Formula; Symmetry; Case; Method; Result
baddeleyite titanium dioxide; -; sheared by +1.5% between the [001] and [010] axes; CHGNet 0.3.0 (machine-learned potential); "E_strain 0.251 meV/atom; τ_shear 0.437 GPa"
Sr2TiHfO6; Amm2; -1% biaxial strain in the (001) plane; PBE; "E_strain 2.791 meV/atom; ⟨σ_∥⟩ (tension positive) -3.161 GPa"
MgZn2O3; No. 36; +1.5% biaxial strain parallel to (001); PET-MAD-S 1.6 (machine-learned potential); "E_strain 3.300 meV/atom; ⟨σ_∥⟩ (tension positive) 2.921 GPa"
Mg7Ta; No. 225; +1% strain applied along the [001] axis; EAM (force field); "E_strain 0.216 meV/atom; uniaxial stress (+ tensile, − compressive) 0.327 GPa"
ordered W0.5Mo0.5O3; No. 103; -0.75% strain applied along the [001] axis; PBEsol; "E_strain 0.487 meV/atom; uniaxial stress (+ tensile, − compressive) -1.261 GPa"
HgCd7S6Te2; No. 156; +2% biaxial strain parallel to (0001); PBE+D3(BJ); "E_strain 5.745 meV/atom; ⟨σ_∥⟩ (tension positive) 1.672 GPa"
WMoS3Te; No. 156; +3% biaxial strain parallel to (0001); PET-OMat-S+D3(BJ) (machine-learned potential); "E_strain 24.90 meV/atom; ⟨σ_∥⟩ (tension positive) 6.737 GPa"
Pb2SnSSe2; Immm; -1.5% uniaxial strain along [100]; PBEsol; "E_strain 1.176 meV/atom; uniaxial stress (+ tensile, − compressive) -0.902 GPa"
CeAu4Si2; No. 65; +3% biaxial strain parallel to (100); SevenNet-l3i5 (machine-learned potential); "E_strain 9.842 meV/atom; ⟨σ_∥⟩ (tension positive) 2.693 GPa"
ScGeSbTe4; Cmme; -0.8% biaxial strain in the (001) plane; PBE; "E_strain 0.983 meV/atom; ⟨σ_∥⟩ (tension positive) -0.591 GPa"
tungsten disulfide; -; two-dimensional (2D) nanosheet, isotropic in-plane strain of +2%; GFN1-xTB (tight binding); "E_strain 9.981 meV/atom; mean in-plane stress (σ_xx + σ_yy)/2 (negative in compression) 2.586 N/m"
wurtzite cadmium sulfide; -; (0001) in-plane biaxial strain of +3%, no out-of-plane cell relaxation; CHGNet 0.3.0+D3(BJ) (machine-learned potential); "E_strain 17.50 meV/atom; ⟨σ_∥⟩ (tension positive) 3.400 GPa"